Computed values

- Ti2Co5GaB2 (titanium cobalt gallium boride) (space group P4/mbm): r2SCAN shear modulus 128 GPa, Young's modulus 323 GPa
- Cs24Pr7YSb16O48 (space group P-3m1): HSE06 (remark: 4f levels left out) calculated band gap 3.95 eV
- CdZnTe2 (cadmium zinc telluride) (space group I-42d): HSE06 with spin-orbit coupling where it matters, at 300 K density-of-states mass of the holes in HSE06 0.70 mₑ
- Zr-Ag-Zn compound ZrAgZn (space group P63/mmc): RPBE (remark: −1.93 eV on another face) adsorption energy of O by RPBE -1.65 eV
- SrZrO3 (strontium zirconium oxide) (space group Pnma): evGW0 from r2SCAN least direct gap by evGW0 6.23 eV
- Sr-La-Cu compound SrLa2Cu6 (space group P6/mmm): r2SCAN surface energy of the lowest termination of the easiest face 0.67 J/m², work function of the lowest termination of the easiest face 2.45 eV
- Mn-Fe-Co compound MnFeCo2 (space group P4/mmm): r2SCAN lead of parallel spins over the best other order 191.4 meV per magnetic atom
- thortveitite-type Ca2As2O7 (space group C2/m): r2SCAN net magnetic moment 0.00 μB/atom
- SnIn5Sb3Te (space group P1): r2SCAN+rVV10 density 5.59 g/cm³, energy above competing phases 11 meV/atom, cohesive energy 2.94 eV/atom
- Y2Zr3Si4 (yttrium zirconium silicide) (space group P21/c), (110) slab: r2SCAN+rVV10 surface energy 1.95 J/m2
- Y2CuTe (yttrium copper telluride) (space group Cmcm): r2SCAN net magnetic moment 0.00 μB/atom
- YLiSiO4 (space group Pnma): r2SCAN formation energy -3.25 eV/atom
- Y2Mo3Si4 (yttrium molybdenum silicide) (space group P21/c): r2SCAN net magnetic moment 0.00 μB/atom
- Sc3RhO6 (scandium rhodium oxide) (space group R-3), point defect O(i): r2SCAN, against HSE06's band edges defect's acceptor level, above the valence-band top 1.17 eV, defect's deepest level, from the nearer band edge 1.81 eV
- NaYMgWO6 (space group Pc), (10-1) surface: r2SCAN surface energy 1.33 J/m2
- BiSnTe3 (bismuth tin telluride) (space group P-31m): r2SCAN+rVV10 formation energy -0.21 eV/atom
- double perovskite UMgBa2O6: HSE06 calculated least direct gap 3.95 eV
- Ti-Cu-Al compound TiCuAl2 (space group P4/mmm): r2SCAN density 4.75 g/cm³, energy above competing phases -4 meV/atom, cohesive energy 4.35 eV/atom, states at Fermi level 0.43 per eV per atom
- orthorhombic Nb2Ni4O9 (space group Pbcn): r2SCAN bulk modulus 183 GPa
- La-Ni-Ga compound La3Ni2Ga3 (space group Cmcm): r2SCAN volume 22.1 Å³/atom
- TiSr24Ge7O40 (space group Imm2): r2SCANh volume 14.8 Å³/atom
- CdAg4Ge2S7 (space group Cc), point defect Na(i): a hydrogen-like model (on r2SCAN's band mass) (remark: a hydrogen-like estimate) defect's donor level, below the conduction-band bottom 0.03 eV, defect's deepest level, from the nearer band edge 0.03 eV
- GaCdAsS (space group R3m): G₀W₀@r2SCAN calculated band gap by G0W0 1.64 eV
- KBe4P3 (potassium beryllium phosphide) (space group P4/mmm), neutral point defect V(Be), Be-rich: r2SCAN formation energy 1.83 eV